Relaxed structures from a DFT study of Be on Al's site at the Al core of the 30° Shockley partial in AlAs (F-43m)

They can include metastable forms and reference structures, such as a clean host or a free molecule. Learned potentials proposed many of the starting structures, and made any amorphous part.

The defect in the dipole's cell (Al287As288Be, charge +1), relaxed in r2SCAN:
576
Lattice="21.4726 -19.6914 0.9582 20.3661 19.6914 -0.876 0 0 16.0645" pbc="T T T"
As 12.512 9.418 -0.374
Al 14.848 10.231 -0.255
Al 28.771 10.228 -0.312
As 17.216 6.143 -0.202
As 24.187 6.132 -0.17
Al 19.54 6.953 -0.17
Al 26.496 6.951 -0.227
As 19.512 9.411 -0.188
As 26.465 9.404 -0.234
Al 21.832 10.224 -0.183
As 14.873 12.697 -0.235
As 21.833 12.683 -0.152
Al 17.207 13.511 -0.161
Al 24.147 13.498 -0.18
As 21.947 2.855 -0.084
Al 17.286 3.688 -0.133
Al 24.255 3.676 -0.109
As 17.268 15.973 -0.076
As 24.169 15.957 -0.106
Al 19.604 16.805 -0.051
Al 15.239 0.416 0.043
Al 22.081 0.4 0.045
As 12.994 -0.462 0.128
As 19.77 -0.415 0.057
Al 19.906 -2.87 0.172
Al 26.924 -2.862 0.24
Al 13.017 -2.925 0.281
As 29.342 -6.953 0.387
As 31.689 -3.6 0.374
Al 10.744 -6.31 0.463
Al 31.667 -6.088 0.477
As 10.779 -3.898 0.469
As 8.403 -7.021 0.592
Al 6.102 -2.902 0.707
Al 34.037 -2.811 0.786
As 6.147 -0.429 0.847
Al 3.907 0.443 0.951
As 34.155 -0.351 1.116
As 41.263 -0.422 1.059
Al 38.963 0.413 1.116
As 4.235 2.886 1.202
Al 6.596 3.685 1.271
Al 34.545 3.752 1.437
As 6.654 6.146 1.374
As 34.586 6.196 1.495
Be 32.263 0.684 1.566
As 32.283 2.877 1.642
Al 9 6.933 1.556
Al 11.346 10.262 1.611
As 11.44 2.818 1.666
As 13.706 6.139 1.711
Al 29.962 6.996 1.66
As 29.944 9.442 1.679
As 9.596 -0.616 1.755
Al 13.764 3.679 1.788
Al 27.709 3.697 1.823
As 20.706 6.134 1.846
As 27.663 6.151 1.776
Al 23.022 6.949 1.836
Al 16.038 6.956 1.792
As 16.02 9.417 1.765
As 22.991 9.406 1.822
Al 18.349 10.229 1.818
Al 25.305 10.219 1.782
As 18.363 12.69 1.848
As 25.298 12.674 1.811
As 18.458 2.862 1.897
As 25.418 2.856 1.904
Al 20.775 3.678 1.91
Al 20.687 13.508 1.867
As 20.738 15.969 1.948
Al 23.059 16.803 1.929
Al 25.586 0.402 2.028
As 16.308 -0.415 2.106
As 23.277 -0.42 2.056
As 30.36 -0.331 2.052
Al 11.786 0.403 2.055
Al 18.612 0.409 2.061
As 18.762 -16.816 2.193
Al 21.08 -15.983 2.16
As 21.146 -13.523 2.241
As 21.087 -3.689 2.186
Al 16.44 -2.872 2.213
Al 23.405 -2.875 2.192
Al 16.532 -12.689 2.295
Al 23.471 -12.703 2.253
As 16.533 -10.235 2.327
As 23.497 -10.24 2.283
Al 18.848 -9.419 2.283
Al 25.825 -9.423 2.328
As 18.826 -6.962 2.268
As 25.827 -6.957 2.302
Al 14.183 -6.166 2.349
Al 21.143 -6.147 2.253
As 14.142 -3.707 2.308
As 28.138 -3.66 2.281
Al 30.465 -2.789 2.321
Al 28.157 -6.131 2.371
Al 9.564 -3.017 2.395
As 30.495 -10.279 2.471
Al 11.896 -9.452 2.46
As 11.882 -7.005 2.494
As 32.836 -6.948 2.516
Al 7.24 -6.209 2.61
Al 35.176 -6.152 2.715
As 7.254 -3.758 2.665
Al 7.498 0.414 2.734
As 35.221 -3.68 2.789
Al 37.577 -2.881 2.89
As 2.836 -0.424 2.968
Al 0.545 0.42 3.021
As 37.737 -0.416 3.086
Al 35.446 0.453 3.095
As 7.819 2.823 3.264
As 35.67 2.896 3.419
Al 33.438 6.991 3.524
Al 10.189 3.59 3.608
Al 31.116 3.76 3.61
As 10.181 6.074 3.593
As 12.512 9.416 3.643
As 31.122 6.199 3.652
Al 12.511 6.939 3.697
Al 28.779 10.242 3.696
As 14.944 2.856 3.836
As 28.855 2.888 3.843
As 17.211 6.134 3.815
As 24.189 6.137 3.843
Al 19.537 6.949 3.848
Al 26.496 6.962 3.786
As 19.514 9.409 3.828
As 26.47 9.417 3.781
Al 14.845 10.238 3.76
Al 21.835 10.226 3.834
As 14.863 12.708 3.778
Al 24.163 13.508 3.835
As 21.947 2.857 3.927
Al 17.276 3.676 3.887
Al 24.251 3.681 3.902
As 21.845 12.688 3.864
Al 17.2 13.513 3.854
As 17.252 15.976 3.937
As 24.217 15.973 3.908
Al 22.099 0.403 4.045
Al 29.034 0.443 3.963
Al 19.586 16.804 3.964
As 19.801 -0.419 4.061
As 26.748 -0.42 4.063
Al 15.086 0.408 4.08
As 22.222 -16.811 4.162
Al 17.619 -15.979 4.213
Al 24.554 -15.983 4.175
As 17.61 -3.697 4.216
As 24.589 -3.691 4.221
Al 19.917 -2.875 4.185
As 12.748 -0.429 4.192
As 17.671 -13.52 4.291
As 24.627 -13.523 4.264
Al 19.989 -12.699 4.256
Al 26.96 -12.711 4.33
As 20.005 -10.24 4.288
As 26.994 -10.245 4.349
Al 15.376 -9.431 4.346
Al 22.326 -9.423 4.287
As 15.355 -6.977 4.34
As 22.312 -6.963 4.269
Al 17.664 -6.153 4.278
Al 24.638 -6.152 4.295
Al 12.958 -2.884 4.301
Al 26.914 -2.874 4.253
As 13.069 -10.26 4.435
As 29.34 -6.953 4.405
As 31.689 -3.612 4.4
Al 29.329 -9.432 4.455
Al 10.69 -6.149 4.486
Al 31.67 -6.103 4.496
As 10.646 -3.659 4.499
As 8.396 -6.997 4.605
Al 6.174 -2.901 4.719
Al 34.048 -2.881 4.805
As 6.433 -0.435 4.814
Al 4.091 0.412 4.938
As 34.309 -0.414 5.131
As 41.186 -0.421 5.072
Al 38.889 0.421 5.125
As 4.266 2.868 5.209
Al 6.614 3.674 5.27
As 6.662 6.139 5.378
Al 34.592 3.767 5.464
As 34.588 6.207 5.524
Al 32.241 0.664 5.628
Al 9.004 6.932 5.566
Al 11.346 10.259 5.628
As 11.397 2.788 5.707
As 32.261 3.044 5.66
As 13.695 6.12 5.732
Al 29.952 6.999 5.671
As 29.941 9.443 5.685
Al 13.741 3.654 5.814
Al 27.689 3.704 5.845
As 27.655 6.155 5.79
Al 16.03 6.947 5.807
As 16.017 9.411 5.776
As 22.991 9.403 5.838
Al 18.347 10.226 5.831
Al 25.304 10.215 5.8
As 25.293 12.668 5.833
As 18.464 2.861 5.911
As 25.403 2.858 5.918
Al 20.78 3.677 5.926
As 20.708 6.133 5.862
Al 23.024 6.947 5.852
As 18.363 12.689 5.857
Al 20.688 13.509 5.877
Al 23.062 16.808 5.929
Al 18.627 0.408 6.044
Al 25.543 0.405 6.044
As 20.742 15.971 5.951
As 16.329 -0.422 6.058
As 23.247 -0.425 6.072
As 30.162 -0.419 6.055
As 18.743 -16.814 6.21
Al 21.066 -15.984 6.177
As 21.081 -3.693 6.207
Al 16.441 -2.877 6.211
Al 23.397 -2.879 6.21
As 21.138 -13.524 6.257
Al 16.536 -12.684 6.316
Al 23.462 -12.701 6.27
As 16.532 -10.231 6.35
As 23.491 -10.241 6.299
Al 18.847 -9.419 6.302
Al 25.82 -9.43 6.347
As 18.823 -6.963 6.29
As 25.816 -6.966 6.319
Al 14.186 -6.172 6.348
Al 21.14 -6.15 6.272
As 14.142 -3.716 6.285
As 28.112 -3.682 6.303
Al 11.659 0.389 6.274
Al 11.895 -9.457 6.441
As 11.883 -7.012 6.439
Al 28.146 -6.15 6.392
Al 30.449 -2.872 6.363
As 30.496 -10.281 6.485
As 32.836 -6.952 6.537
Al 7.236 -6.221 6.638
Al 9.537 -3.014 6.632
Al 35.175 -6.154 6.741
As 7.232 -3.775 6.719
As 35.217 -3.682 6.832
Al 37.575 -2.884 6.914
As 2.857 -0.415 6.909
Al 0.557 0.42 6.981
Al 7.367 0.438 6.957
As 37.729 -0.419 7.127
Al 35.44 0.447 7.24
As 9.54 -0.607 7.256
As 7.78 2.857 7.302
As 35.659 2.896 7.46
Al 10.166 3.608 7.638
As 10.173 6.087 7.612
Al 33.428 7.014 7.553
Al 31.084 3.795 7.706
As 31.107 6.231 7.671
Al 12.508 6.941 7.714
As 12.512 9.417 7.659
Al 28.772 10.226 7.712
As 14.968 2.858 7.849
As 17.217 6.143 7.83
Al 26.494 6.952 7.811
As 19.513 9.41 7.844
As 26.465 9.405 7.799
Al 14.848 10.232 7.774
As 14.872 12.7 7.791
As 21.945 2.854 7.949
As 28.835 2.888 7.853
Al 17.288 3.687 7.9
Al 24.251 3.675 7.929
As 24.186 6.13 7.863
Al 19.542 6.952 7.863
Al 21.833 10.223 7.85
As 21.833 12.683 7.88
Al 17.208 13.511 7.868
Al 24.148 13.498 7.852
As 17.269 15.973 7.948
As 24.169 15.957 7.925
Al 28.957 0.443 8.021
Al 19.604 16.806 7.976
As 19.767 -0.416 8.085
As 26.687 -0.425 8.067
Al 15.242 0.416 8.076
Al 22.077 0.399 8.07
As 22.226 -16.813 8.167
Al 17.611 -15.982 8.237
Al 24.56 -15.987 8.178
As 17.593 -3.689 8.234
As 24.578 -3.698 8.237
Al 19.904 -2.872 8.202
As 12.996 -0.462 8.161
As 17.669 -13.523 8.311
As 24.628 -13.527 8.27
Al 19.986 -12.703 8.275
Al 26.965 -12.723 8.34
As 20.004 -10.244 8.305
Al 22.324 -9.428 8.305
As 22.309 -6.969 8.286
Al 24.632 -6.157 8.313
Al 17.653 -6.147 8.296
Al 13.017 -2.925 8.313
Al 26.898 -2.876 8.278
As 26.994 -10.255 8.363
Al 15.366 -9.421 8.366
As 15.34 -6.965 8.36
As 29.338 -6.961 8.424
As 31.691 -3.617 8.431
As 13.05 -10.227 8.453
Al 29.328 -9.439 8.472
Al 10.745 -6.311 8.494
Al 31.668 -6.106 8.517
As 10.78 -3.899 8.501
As 8.404 -7.022 8.62
Al 6.102 -2.904 8.739
Al 34.045 -2.823 8.844
As 6.146 -0.43 8.877
Al 3.906 0.442 8.98
As 41.256 -0.42 9.073
Al 38.955 0.415 9.128
As 34.183 -0.367 9.197
As 4.235 2.884 9.233
Al 6.596 3.684 9.303
As 6.653 6.145 9.406
Al 34.54 3.76 9.499
As 34.586 6.204 9.537
Al 8.999 6.931 9.589
Al 11.346 10.258 9.646
As 11.441 2.818 9.699
As 32.233 3.024 9.67
As 13.707 6.138 9.744
Al 29.948 7.016 9.701
As 29.939 9.457 9.709
As 9.595 -0.616 9.788
Al 13.764 3.679 9.82
As 27.66 6.147 9.813
Al 16.038 6.956 9.824
As 16.02 9.418 9.795
Al 18.349 10.23 9.849
Al 25.307 10.218 9.817
As 25.298 12.674 9.844
As 18.461 2.861 9.931
As 25.416 2.857 9.944
Al 20.778 3.676 9.947
Al 27.712 3.69 9.89
As 20.708 6.133 9.88
Al 23.025 6.947 9.872
As 22.993 9.404 9.855
As 18.362 12.691 9.878
Al 20.686 13.51 9.897
As 30.073 -0.436 10.003
As 20.736 15.971 9.978
Al 23.057 16.803 9.96
As 16.314 -0.414 10.139
As 23.249 -0.426 10.092
Al 11.786 0.403 10.088
Al 18.619 0.409 10.096
Al 25.546 0.402 10.078
As 18.754 -16.817 10.222
Al 21.073 -15.987 10.189
As 21.079 -3.693 10.219
Al 16.442 -2.871 10.245
Al 23.395 -2.88 10.228
As 21.142 -13.527 10.272
Al 16.53 -12.685 10.333
Al 23.466 -12.71 10.285
As 23.489 -10.249 10.315
Al 18.846 -9.42 10.316
As 18.823 -6.964 10.301
As 25.809 -6.976 10.335
Al 21.139 -6.15 10.286
As 14.143 -3.706 10.341
As 28.092 -3.698 10.319
Al 32.203 0.673 10.339
As 16.532 -10.232 10.36
Al 25.817 -9.437 10.361
Al 14.183 -6.164 10.382
Al 28.136 -6.158 10.408
Al 9.564 -3.018 10.427
Al 30.412 -2.846 10.362
As 30.495 -10.282 10.505
Al 11.896 -9.448 10.495
As 11.882 -7.002 10.526
As 32.839 -6.953 10.554
Al 7.242 -6.213 10.642
As 7.254 -3.761 10.697
Al 35.182 -6.161 10.75
As 35.238 -3.696 10.828
Al 7.496 0.413 10.766
Al 37.592 -2.885 10.924
As 2.833 -0.424 10.995
Al 0.541 0.42 11.045
As 37.808 -0.429 11.116
Al 35.512 0.385 11.197
As 7.818 2.822 11.297
As 35.664 2.861 11.457
Al 10.188 3.589 11.64
As 10.181 6.073 11.626
Al 33.434 7.002 11.569
Al 31.142 3.826 11.722
As 31.106 6.257 11.698
Al 12.511 6.938 11.73
As 12.513 9.414 11.677
Al 28.78 10.242 11.736
As 17.211 6.135 11.847
Al 26.502 6.959 11.827
As 26.472 9.415 11.816
Al 14.846 10.234 11.793
As 14.867 12.701 11.813
As 14.945 2.856 11.868
As 28.891 2.86 11.877
Al 17.277 3.676 11.92
Al 24.259 3.677 11.947
As 24.193 6.134 11.88
Al 19.537 6.95 11.88
As 19.514 9.41 11.86
Al 21.835 10.227 11.866
As 21.844 12.689 11.895
Al 17.201 13.51 11.888
Al 24.162 13.509 11.867
As 24.215 15.974 11.94
As 21.953 2.857 11.966
As 17.257 15.971 11.974
Al 19.588 16.803 11.998
As 19.805 -0.418 12.102
As 26.698 -0.425 12.109
Al 15.088 0.409 12.113
Al 22.106 0.403 12.096
Al 28.997 0.386 12.055
As 22.22 -16.811 12.191
Al 17.602 -15.989 12.246
Al 24.552 -15.984 12.206
As 17.611 -3.695 12.25
Al 19.918 -2.873 12.221
As 12.75 -0.429 12.224
As 17.67 -13.527 12.324
As 24.626 -13.525 12.295
Al 19.986 -12.704 12.289
As 20.002 -10.243 12.321
Al 22.323 -9.427 12.32
As 22.307 -6.968 12.302
Al 17.665 -6.15 12.312
Al 24.631 -6.157 12.329
As 24.575 -3.699 12.256
Al 12.959 -2.883 12.334
Al 26.895 -2.875 12.296
Al 26.96 -12.711 12.363
As 26.995 -10.245 12.381
Al 15.378 -9.425 12.381
As 15.357 -6.973 12.374
As 29.344 -6.952 12.437
As 31.705 -3.592 12.424
As 13.072 -10.25 12.47
Al 29.33 -9.43 12.488
Al 10.69 -6.148 12.519
Al 31.672 -6.085 12.526
As 10.646 -3.658 12.532
As 8.396 -6.996 12.64
Al 6.173 -2.902 12.751
Al 34.086 -2.855 12.842
As 6.429 -0.435 12.846
Al 32.291 0.667 12.939
Al 4.086 0.412 12.969
As 41.211 -0.424 13.109
As 34.435 -0.444 13.241
Al 38.92 0.417 13.168
As 4.264 2.869 13.24
Al 6.613 3.674 13.302
As 6.662 6.139 13.41
Al 34.575 3.76 13.494
As 34.599 6.206 13.553
Al 9.004 6.933 13.598
As 11.396 2.788 13.74
As 32.289 2.999 13.696
Al 29.955 7.006 13.729
As 29.941 9.45 13.732
Al 11.345 10.265 13.659
Al 13.741 3.654 13.846
As 13.695 6.12 13.764
As 27.663 6.144 13.827
Al 16.029 6.946 13.84
As 16.017 9.41 13.811
Al 25.305 10.216 13.832
As 18.464 2.862 13.944
Al 27.725 3.685 13.873
As 20.709 6.134 13.894
Al 23.025 6.947 13.885
As 22.991 9.404 13.87
Al 18.346 10.226 13.864
As 18.363 12.688 13.893
As 25.293 12.669 13.865
Al 20.687 13.509 13.91
As 25.425 2.857 13.959
Al 20.78 3.678 13.96
As 20.741 15.971 13.987
Al 23.062 16.808 13.963
As 16.33 -0.421 14.092
As 23.266 -0.421 14.127
As 30.3 -0.356 14.051
Al 18.627 0.409 14.081
Al 25.572 0.403 14.114
As 18.747 -16.814 14.238
Al 21.066 -15.983 14.207
As 21.084 -3.69 14.243
Al 16.441 -2.876 14.245
Al 23.401 -2.876 14.248
As 21.141 -13.523 14.289
Al 16.538 -12.682 14.347
Al 23.464 -12.699 14.302
As 23.493 -10.239 14.331
Al 18.85 -9.417 14.335
As 18.826 -6.96 14.324
As 25.822 -6.961 14.35
Al 21.143 -6.147 14.306
As 14.143 -3.714 14.318
As 28.127 -3.67 14.326
Al 11.658 0.389 14.306
As 16.537 -10.228 14.382
Al 25.822 -9.425 14.378
Al 14.187 -6.17 14.381
Al 28.151 -6.136 14.419
Al 30.453 -2.797 14.362
As 30.497 -10.28 14.518
Al 11.895 -9.453 14.476
As 11.884 -7.008 14.473
As 32.836 -6.945 14.566
Al 7.236 -6.221 14.672
Al 9.537 -3.014 14.665
Al 35.178 -6.159 14.776
As 7.231 -3.774 14.752
As 35.229 -3.697 14.868
As 2.86 -0.415 14.947
Al 37.581 -2.881 14.951
Al 0.561 0.42 15.024
Al 7.365 0.438 14.988
As 37.782 -0.423 15.178
As 9.539 -0.607 15.287
Al 35.495 0.435 15.277
As 7.779 2.858 15.334
As 35.681 2.892 15.48
As 10.173 6.087 15.644
Al 33.432 7.013 15.575
Al 10.165 3.608 15.67
Al 31.151 3.747 15.734
As 31.127 6.197 15.711
Al 12.507 6.942 15.745
As 14.966 2.859 15.881
As 28.878 2.885 15.89
As 26.804 -0.407 16.119
Al 29.119 0.443 16.063
As 22.227 -16.811 16.2
Al 24.56 -15.985 16.211
Al 17.619 -15.98 16.269
As 17.678 -13.52 16.341
As 24.63 -13.525 16.303
Al 19.992 -12.698 16.307
As 20.01 -10.239 16.338
Al 22.33 -9.421 16.337
As 22.319 -6.961 16.319
Al 17.655 -6.146 16.329
Al 24.643 -6.146 16.344
As 17.594 -3.688 16.267
As 24.599 -3.685 16.27
Al 26.966 -12.719 16.372
As 26.997 -10.25 16.395
Al 15.368 -9.42 16.397
As 15.342 -6.964 16.392
As 13.052 -10.227 16.485
Al 29.33 -9.432 16.503
